First-principles data

At the PET-MAD-S 1.6 (machine-learned potential) level, Zr3Nb3Ga2 [#25] shows an energy of formation of -0.26 eV per atom.

At the r2SCAN level, NbW3Te8 [#25] (remark: doubtful: it includes the strain energy of another functional's geometry) shows an energy of formation of -0.18 eV per atom.

At the SevenNet-0 (machine-learned potential) level, Ta5N6 [P63/mcm] shows an energy of formation of -1.18 eV per atom.

At the PBEsol level, Y2ScAlO6 [#123] (remark: doubtful: it includes the strain energy of another functional's geometry) shows an energy of formation of -3.18 eV per atom.